Calculated properties

crystal & space group & theory & ΔH_mix relative to HfZrO₄ (Pc) and HfTiO₄ (Pc) [meV atom⁻¹] \\
\hline
Hf2ZrTiO8 & P1 & PBE & 11.25 \\